When silicon-site thallium in melt-quenched amorphous Si2N2O is calculated with HSE06 (remark: this method missed its lab check in oxides; a learned potential made the glass), the 1σ site-to-site variation in the vertical trap level above E_V, charge state change 0 to -1 is 0.76 eV and the 1σ site-to-site variation in the vertical trap level above E_V, charge state change -2 to -1 is 0.64 eV. When silicon-site manganese in melt-quenched amorphous HfSiO4 is calculated with HSE06 (remark: this method missed its lab check; a learned potential made the glass), the 1σ site-to-site variation in the vertical trap level above E_V, charge state change +1 to 0 is 0.34 eV, the 1σ site-to-site variation in the vertical trap level above E_V, charge state change 0 to -1 is 0.44 eV, the 1σ site-to-site variation in the vertical trap level above E_V, charge state change -1 to 0 is 0.53 eV, the 1σ site-to-site variation in the vertical trap level above E_V, charge state change -1 to -2 is 0.78 eV and the 1σ site-to-site variation in the vertical trap level above E_V, charge state change -2 to -1 is 0.57 eV. When interstitial Ti in amorphous ZrO2 is calculated with HSE06 (remark: this method missed its lab check; a learned potential made the glass; only 2 of 6 sites gave a value), the 1σ site-to-site variation in the vertical trap level above E_V, charge state change 0 to +1 is 0.16 eV. We ran HSE06 on interstitial carbon in melt-quenched amorphous HfO2 (remark: this method missed its lab check; a learned potential made the glass) and found that its 1σ site-to-site variation in the vertical trap level above E_V, charge state change +3 to +4 is 0.48 eV, its 1σ site-to-site variation in the vertical trap level above E_V, charge state change +3 to +2 is 0.33 eV, its 1σ site-to-site variation in the vertical trap level above E_V, charge state change +1 to +2 is 0.46 eV, its 1σ site-to-site variation in the vertical trap level above E_V, charge state change +1 to 0 is 0.43 eV, its 1σ site-to-site variation in the vertical trap level above E_V, charge state change 0 to +1 is 0.22 eV and its 1σ site-to-site variation in the vertical trap level above E_V, charge state change 0 to -1 is 0.31 eV. When aluminum-site beryllium in melt-quenched amorphous Al2HfO5 is calculated with HSE06 (remark: this method missed its lab check; a learned potential made the glass), the 1σ site-to-site variation in the vertical trap level above E_V, charge state change 0 to -1 is 0.29 eV. We ran HSE06 on tantalum-site gadolinium in melt-quenched amorphous Ta2O5 (remark: this method missed its lab check; a learned potential made the glass; only 3 of 6 sites gave a value) and found that its 1σ site-to-site variation in the vertical trap level above E_V, charge state change -2 to -1 is 0.28 eV.